Calculated properties

compound; symmetry; system; functional; remark; result
S-substituted tetragonal ZrO2 (P42/nmc) with S on 1.56% of the anion sites; -; Zr32O63S supercell, zero stress; r²SCAN+rVV10; this method missed its lab check; energy difference from the polar Pca2_1 phase, E − E(Pca2_1) 41.5 meV per formula unit
non-crystalline In–Ga–Zn oxide with [In]:[Ga]:[Zn] = 2:3:1; -; "O atom (bonded to 2 Ga and 1 Zn; 3.16 Å from the defect) at an O vacancy (charge +2; the missing O was bonded to 1 In, 2 Ga and 1 Zn; nearest metals Zn at 2.2 Å, Ga at 2.3 Å, Ga at 2.3 Å, In at 2.5 Å and Ga at 3.3 Å)"; r²SCAN; "not checked against measurements; a learned potential made the glass; includes a lasting rearrangement of the glass; without the cell's charged background, about 0.2 eV higher per unit of positive charge; with the core hole its sign may differ"; "initial-state chemical shift of the O 1s binding energy from its mean in the defect-free film 0.03 eV; O 1s BE shift (initial state only, same atom, defective minus pristine) 0.11 eV"
Cu diffusion along the (10-11)[1-210] symmetric tilt grain boundary in hcp Ru; -; -; r²SCAN; this method missed its lab check; segregation energy, E_seg, with respect to the most stable bulk site in Ru (negative for attraction) -0.54 eV
aqueous conversion of [Ti(NH2OH)(H2O)5]³⁺ (octahedral, doublet, ligand bound by 1 O on N, protonated at amine N) to [Ti(NH2OH)(H2O)6]³⁺ (capped trigonal prismatic, doublet, ligand bound by 1 O on N, protonated at amine N); -; "balanced by liquid water; ligand, in any protonation state: hydroxylamine"; ωB97M-V/SMD//B3LYP-D4 with no outer waters; not checked against measurements; Gibbs energy change under standard-state conditions at 25 °C 21.2 kJ mol⁻¹
bare NiSi(010), in the setting Pnma, whose b is the shortest axis; -; "C atom (bonded to 3 H and C; 3.8 Å above the adsorbate-free surface's top heavy atom; one of 2 alike) of intact adsorbed SiH2(NEt2)2, coverage 0.44 per nm²"; RPBE ΔSCF on r²SCAN+rVV10 geometries; "not checked against measurements; the thin slab distorts; the surface is metastable, as it has a lower form"; core-level C 1s binding-energy shift (relative to C bonded to 3 H and C in gaseous SiH2(NEt2)2, after adding the adsorbate-free surface's work function) -0.72 eV
zero-bias junction of FE Hf0.5Zr0.5O2(001) (Pca2_1) with O-terminated RuO2(100) on both sides; -; 8 cation planes thick, ordered alloy, rutile RuO2 strained to fit the film, abrupt single-domain model, polarization counted from cubic fluorite, with 1/2 O removed and 1/2 N added for each outermost cation at its top interface, polarized away from the top interface; LDA on r²SCAN+rVV10 geometries; "the same calculation in HSE06 missed its lab check; an electrode reconstructed; sensitive to spin"; "electron barrier Φ_e at the interface with negative bound polarization charge 2.46 eV; n-type Schottky barrier with polarisation pointing towards the interface 1.56 eV; Φ_p (P pointing away from the interface) 1.51 eV; hole Schottky barrier height with polarization pointing toward the interface 2.41 eV"
diffusion of the interstitial F along the Σ11 (113)[1-10] symmetric tilt grain boundary in fluorite NiSi2; -; -; RPBE; "not checked against measurements; some host atoms leave their sites in the lowest form"; "activation energy for migration along [1-10] 1.66 eV; activation energy for migration along [33-2] 2.02 eV; migration barrier along the easiest direction, referenced to bulk 0.76 eV; migration barrier in the easiest direction minus the bulk's, plus the segregation energy -1.48 eV"
clean Al(111) surface; -; "surface Al atom (bonded to 9 Al, and to B of the adsorbate; 0.1 Å above the adsorbate-free surface's top heavy atom) beside the adsorbed product of the step BH3 → BH2* + H*, 0.91 nm⁻² coverage"; r²SCAN+rVV10; the product may have lower forms; "shortest Al-Al bond distance 2.73 Å; max. Al-Al bond distance 2.95 Å; Al(surface)-B(adsorbate) bond distance 2.15 Å"
gaseous [LiF]2; -; name: lithium fluoride dimer; binary-encounter-Bethe (BEB) theory on G0W0 levels//ωB97X-D3(BJ); not checked against measurements; "Maxwell-averaged electron ionisation rate coefficient ⟨σv⟩ at T_e = 2 eV 5.8e-17 m³/s; Maxwell-averaged electron ionisation rate coefficient ⟨σv⟩ at T_e = 3 eV 6.6e-16 m³/s; Maxwell-averaged electron ionisation rate coefficient ⟨σv⟩ at T_e = 5 eV 5.3e-15 m³/s; Maxwell-averaged electron ionisation rate coefficient ⟨σv⟩ at T_e = 10 eV 3.2e-14 m³/s"
β-silicon carbide; -; (P_{Si} + H_{i}) complex, 3C polytype, charge +1, spin 1/2, about C3v symmetry, nucleus: Si with 4 C at 1.87 to 1.92 Å, 3.15 Å from the atom with the most spin, mean of 6 alike; PBEsol on HSE06 geometries; "this charge is never the stable one; the isotropic part lacks core polarization"; "Si-29 contact hyperfine constant -5.52 MHz; A_dip(²⁹Si) (A∥ = A_iso + 2A_dip) -1.43 MHz"
Hf0.75Zr0.25O2 (Pca2₁) doped with Ti at 6.25% of the cation sublattice; -; fully relaxed, one Hf23Zr7Ti2O64 special quasirandom structure (SQS), single-domain, x_1 along the long axis and x_3 along P, with P referenced to fluorite; LDA; not checked against measurements; "piezoelectric charge constant d33 -2.6 pm/V; piezoelectric charge constant d31 -2.2 pm/V; piezoelectric charge constant d32 -2.1 pm/V; piezoelectric charge constant d15 -2.7 pm/V; piezoelectric charge constant d24 8.5 pm/V; d33,f of a substrate-clamped film along the c axis -4.05 pm/V"
aluminum nitride; -; (Be_{Al} + Mg_{Al}) complex, charge -1, spin 1/2, about Cs symmetry, nucleus: N with 1 Be at 1.83 Å, 2 Al at 1.90 Å and 1 Mg at 2.20 Å, with the most spin; r²SCAN on HSE06 geometries; in a test radical the isotropic part was over 25% off the all-electron value; "isotropic part of the nitrogen-14 hyperfine tensor 37.0 MHz; ¹⁴N anisotropic hyperfine constant b (A∥ = a + 2b) 29.6 MHz"
indium arsenide; -; Pb_{In} center, 1×10²⁰ cm⁻³ of defects in the +1 charge state, neglecting phonon-carrier scattering; r²SCAN + T-matrix and Boltzmann transport; "this method missed its lab check on dopants that give free carriers; the defect's scattering is probably a little low; the host's gap nearly or wholly closes in this functional"; κ_lat at room temperature with the defect modeled as a pure force-constant perturbation 22.6 W/(m·K)
amorphous In-Ga-Zn oxide (In:Ga:Zn = 3:1:1); -; "Ga atom (bonded to 5 O; to 4 O without the defect; 2.40 Å from the defect) at interstitial H (charge -1; as a hydroxyl; nearest metals Ga at 2.4 Å, Ga at 2.4 Å, In at 3.0 Å, In at 3.0 Å and Zn at 3.3 Å)"; r²SCAN; "not checked against measurements; a learned potential made the glass; metals trap two of the electrons, and in HSE06 such forms are almost never as stable as charge +1; includes a lasting rearrangement of the glass; without the cell's charged background, about 0.2 eV higher per unit of positive charge; with the core hole its sign may differ"; "initial-state chemical shift of the Ga 1s binding energy from its mean in the defect-free film 0.15 eV; Ga 1s BE shift (initial state only, same atom, defective minus pristine) -0.02 eV"
silicon; -; (Al_{Si} + Pt_{Si}) complex, most favourable atomic arrangement for each defect charge; HSE06; -; "(1+/0) defect level above the top of the valence band 0.35 eV; pressure coefficient of the (+1/0) charge transition level with respect to the valence band edge -2 meV/GPa; pressure coefficient of the depth of the (+1/0) charge transition level below the conduction band edge -16 meV/GPa"
stibnite Sb2S3; Pnma; interstitial H; DD-RSH-CAM; "a lower state may be missing; this method missed its lab check"; "max. stable charge state q 1 e; q_min (lowest stable charge state) -1 e"
Y-doped wurtzite AlN with Y on 33.3% of cation sites; -; +3% biaxially strained (0001) film, disorder represented by a single Al32Y16N48 SQS, concerted polarization flip through the flat-layered hexagonal structure; PBEsol; not checked against measurements; "transition-state energy for polarization switching, relative to the initial polar state 155.0 meV per formula unit; energy of the switched state relative to the initial state, with the dopant sites unchanged 0.9 meV per formula unit"
amorphous HfO2 with 6.7 OH per nm², then modified (added HCl: 3.3 per nm²); -; recoil ejection of HfCl(OH2) from the surface, kick along the outward normal to the group fragment of 1 Hf, 1 Cl, 1 O and 2 H as a whole, which has 5 Hf-O bonds to the surface and whose Hf lies 2.37 Å below the highest atom, 1.19 nm² cell at 0 K; r²SCAN molecular dynamics; "not checked against measurements; may be off, as the trajectory didn't conserve energy well; a learned potential made the glass"; estimated outward kinetic energy E_k retained by HfCl(OH)3 after ejection by a recoil of 11.6 eV 0.36 eV
the reaction CH3CH(CH3)OH* → CH3C(CH3)OH* + H* on Rh(111) precovered with 1.9 (Cp) per nm²; -; 1.57 nm² cell; r²SCAN+rVV10//rev-vdW-DF2; "the same calculation in rev-vdW-DF2 missed its lab check on clean surfaces' barriers; the slab's lower magnetic state isn't used; the clean surface's cell may differ in width"; coverage-induced shift of the transition-state energy from its clean-surface value, both relative to the gas phase 0.21 eV
elementary step (CH3)3CNH2* → (CH3)3CNH* + H* on Mo(110) precovered with 2.3 cyclopentadienyl groups per nm²; -; surface cell area 1.75 nm²; optB88-vdW//rev-vdW-DF2; the same calculation in rev-vdW-DF2 missed its lab check on clean surfaces' barriers; energy barrier for the surface reaction from the adsorbed initial state 0.78 eV
amorphous SiO2 (1.4 free OH per nm²); -; ligand transfer O* + PF5 → O-PF4* + F*, which hands F to a top Si atom (originally bonded to 4 O), 1.45 nm² surface cell; HSE06-D3(BJ)//r²SCAN+rVV10; "not checked against measurements; one patch of a glass that a learned potential made; other bonds change too; the site is in a strained three-membered ring; the surface is metastable, as it has a lower form"; energy of reaction, separated reactants to product -2.13 eV
one molecule of H2 on a freestanding graphene monolayer missing two fused six-membered rings (10 atoms), with one hydrogen atom on each of the 8 pore-edge atoms; -; -; RPBE-D3(0) on r²SCAN+rVV10 geometries; "r2SCAN+rVV10 missed its lab check on the few such cases measured; partly strain, at r2SCAN+rVV10's lattice constant; only a gas that has settled in a well meets a barrier"; energy at the top of the permeation barrier, measured from the gas-phase level -0.099 eV
gas-phase dissociative ionization e⁻ + CoCp(NMe3) → Co(NMe3)⁺ + Cp + 2 e⁻; -; -; ωB97M-V//ωB97X-D3(BJ); not checked against measurements; thermochemical reaction threshold ΔE(0 K) 9.13 eV
ordered Ga0.5Al0.5Sb; P-4m2; Be_{Al} center, atomically ordered alloy; r²SCAN+rVV10 with HSE06 band edges + a hydrogenic model with r²SCAN's band mass; "spin-orbit coupling matters here, and is left out; this method missed its lab check"; "(0/1-) defect level above the top of the valence band 0.02 eV; (0/1-) defect level below the bottom of the conduction band 1.07 eV"
the reaction CH2CHCH* → CHCHCH* + H* on Pt(111); -; -; r²SCAN+rVV10//rev-vdW-DF2; the same calculation in rev-vdW-DF2 missed its lab check; energy barrier for the surface reaction from the adsorbed initial state 0.71 eV
gaseous GeH3(SiH3); -; name: (silyl)germane; G0W0@ωB97X-D3(BJ)//ωB97X-D3(BJ); -; "vertical ionization energy from occupied level 1 (counted from the HOMO, degenerate levels as one) 10.6 eV; vertical ionization energy from occupied level 2 (counted from the HOMO, degenerate levels as one) 12.2 eV; vertical ionization energy from occupied level 3 (counted from the HOMO, degenerate levels as one) 13.0 eV; vertical ionization energy from occupied level 4 (counted from the HOMO, degenerate levels as one) 17.4 eV; vertical ionization energy from occupied level 5 (counted from the HOMO, degenerate levels as one) 19.1 eV"
freestanding Hf0.5Zr0.5O2 membrane with (210) faces and 8 cation layers, derived from the antipolar orthorhombic Pbca polymorph; -; indexed with a = 10.0 Å, b = 5.2 Å, c = 5.1 Å, alternating Hf/Zr layers, coverage of 6 H2O per 73 Å² surface cell on each side; LDA on r²SCAN+rVV10 geometries; "not checked against measurements; sensitive to the arrangement of H"; magnitude of the vacuum potential step across the slab 0.14 eV
gaseous MnCp(CO)(N2); -; name: carbonyl(cyclopentadienyl)(dinitrogen)manganese; ωB97X-D3(BJ); a ground state's spin is unsure; "shortest center-to-ligand Mn-C distance 1.807 Å; longest Mn–C distance from the central atom to a ligand 2.198 Å; Mn(center)–N(ligand) distance 1.925 Å; C–Mn–Ct angle (Ct = cyclopentadienyl centroid) 126 deg; ∠C–Mn–N 101 deg; ∠(Cp_cent–Mn–N) 133 deg"
orthorhombic lead zirconate; -; Pt_{i} center; HSE06; "a lower state may be missing; spin-orbit coupling matters here, and is left out; less sure for a partly filled d or f shell; the host's gap is unsure; this method missed its lab check"; "(0/2-) defect level above the top of the valence band 3.34 eV; (0/2-) defect level below the bottom of the conduction band 0.59 eV; (2-/4-) defect level above the top of the valence band 3.36 eV; (2-/4-) defect level below the bottom of the conduction band 0.57 eV"
B diffusion along the coincidence interface of Mo(110) with β-Si3N4(0001); -; matched at 15:2 surface cells, rotated by 19.5°, Si3N4 strained by 3.6% and 1.5%; PBEsol; "the same calculation in r2SCAN missed its lab check; an idealized interface; some host atoms leave their sites in the lowest form"; "total activation energy for diffusion along [-111] 2.26 eV; total activation energy for diffusion along [1-12] 1.78 eV; activation energy in the easiest direction minus the bulk value 0.54 eV; Q_gb,min − Q_bulk + E_seg -1.67 eV"
a-Ga-Zn-O (cation ratio Ga:Zn = 1:1); -; "Zn atom (bonded to 3 O; to 4 O without the defect; 2.27 Å from the defect) at an O vacancy (charge +2; the missing O was bonded to 4 Zn; nearest metals Zn at 2.3 Å, Zn at 2.5 Å, Zn at 2.7 Å, Zn at 2.7 Å and Ga at 3.3 Å)"; r²SCAN; "not checked against measurements; a learned potential made the glass; without the cell's charged background, about 0.2 eV higher per unit of positive charge; with the core hole its sign may differ"; "initial-state chemical shift of the Zn 1s binding energy from its mean in the defect-free film 0.94 eV; Zn 1s BE shift (initial state only, same atom, defective minus pristine) 0.56 eV"
reaction Al(N(CH3)2)(dmap)* → Al(dmap)* + N(CH3)2* on Al/Cu-terminated η2-CuAl(001) (axes b < c < a); -; dmap: 1-dimethylamino-2-propoxide; harmonic transition-state theory on r²SCAN+rVV10//rev-vdW-DF2; the same calculation in rev-vdW-DF2 missed its lab check on barriers; "log10(k_f/s⁻¹) at 200 °C -0.2; log10(k_f/s⁻¹) at 300 °C 2.3; log10(k_f/s⁻¹) at 400 °C 4.0; log₁₀(k_−1/s⁻¹), reverse step, per site with θ = 1 for each reacting adsorbate, T = 300 °C 5.8"